Formula	Space group	System	Functional	Remark	Result
CuClI	P-1	(100) surface, 8.1 Å film	HISS	-	work function 7.1 eV
B2 CuPd	-	Cu-site Re (Re_Cu), 1 in 16	GGA-PBEsol	-	DOS within ~0.4 eV of EF 0.576 states/eV per atom
antifluorite rubidium(I) oxide	Fm-3m, no. 225	-	HSE	-	calculated max. energy gap near EF 2.683 eV; calculated occupied-unoccupied gap 2.683 eV
Pt2Pd7	P-31m	(11-20) surface, 9.5 Å film	EAM (force field)	-	surface energy 1.9 J m-2
rhombohedral LaK3Br6	R-3, no. 148	(11-20) face, 16.5 Å film	PET-OMat-S (machine-learned potential)	-	surface energy 0.2 J m-2
trigonal IrPbCsH6	P3m1, no. 156	neutral vacant Cs site (Va_Cs), 72-atom cell, from the pure elements	r²SCAN	-	formation enthalpy 3.1 eV
tetragonal La8Ge5As	I-4, no. 82	neutral As-on-Ge antisite (As_Ge) (site 1 of 2), 28-atom cell	r²SCAN	-	mean outward relaxation of the nearest neighbours around the defect 0.006 Å; maximum host-atom displacement 0.022 Å
delafossite CuLaO2	-	La-site Mo (Mo_La), 1 in 13	r²SCAN	-	net μ_spin per cell 3.002 μB
orthorhombic Ir5V	Cmmm, no. 65	(100) face, 3.8 Å film	HSE	-	calculated VBM–CBM gap 0.0 eV
Nb2VC2	C2/m	-	optB88-vdW	doubtful: it includes the strain energy of another functional's geometry	formation energy per atom -0.6 eV/atom
Nb2TiVO8	Cmmm	-	HSE	doubtful: it includes the strain energy of another functional's geometry	formation energy per atom -2.8 eV/atom
LaPt	Fm-3m	(110) surface, 16.8 Å film	rev-vdW-DF2	-	work function 3.4 eV
tetragonal BiAu3Sr4	I4/mmm, no. 139	-	optB88-vdW	-	DOS within ~0.4 eV of EF 0.498 states/eV per atom
rutile-type iridium(IV) oxide	-	-	r2SCAN+D3(BJ)-ATM	-	DOS within ~0.4 eV of EF 0.462 states/eV per atom
rhombohedral tantalum disulphide	R-3m, no. 166	-	rVV10	-	DOS within ~0.4 eV of EF 0.475 states/eV per atom
trigonal TiWTa4C6	P3m1, no. 156	Ta-site Zr (Zr_Ta) (site 2 of 4), 1 in 16	r²SCAN	-	unit cell dimension a 3.138 Å; length of lattice vector c 15.34 Å; average nearest-neighbor distance at the 6-coordinate dopant site 2.273 Å; change in cell volume per atom 0.634 %